Computed values

Compound, Symmetry, Case, Functional, Result
AgLaMgCa, "P4mm, tetragonal", "(110) slab, 10.6 Å thick", PET-MAD-S 1.6 (machine-learned potential), γ_surf 0.73 J/m^2
Nb2CSi, P63/mmc, "(11-20) surface, 4.8 Å film", r2SCAN+D3(BJ)+SOC, density of states within about 0.2 eV of the Fermi energy 0.354 states/eV per atom